Simulation summary

Ga3Al2Sb2As3 (R3m, rhombohedral)
functional: GGA-PBE
ΔEf: -0.2 eV per atom

Pb2ScNbO6 (lead scandium niobate) (Pmm2, orthorhombic)
functional: GGA-PBEsol
ΔEf: -2.4 eV per atom